When Pd5InBi (P4/mmm) is calculated with r2SCAN, the computed SOC-corrected band gap is 0.00 eV.
We ran r2SCAN on Y5ScAu6 (Immm, No. 71) and found that its computed SOC-corrected band gap is 0.00 eV.
When In2Zr3Te6 (C2/m, No. 12) is calculated with HSE06, the computed SOC-corrected band gap is 0.00 eV.
We ran r2SCAN on MnNi2Pt (P4/mmm, No. 123) and found that its computed SOC-corrected band gap is 0.00 eV.
We ran r2SCAN on Pd4Ag3Sb (I4/mmm, No. 139) and found that its computed SOC-corrected band gap is 0.00 eV.
We ran HSE06 on Cs3Pb2Br9 (P-3m1, No. 164) and found that its computed SOC-corrected band gap is 0.00 eV.
When Ba2CuAuAs2 (P-6m2, No. 187) is calculated with HSE06, the computed SOC-corrected band gap is 0.00 eV.
We ran r2SCAN on K4ThPa3O12 (Im-3m, No. 229) and found that its computed SOC-corrected band gap is 0.00 eV.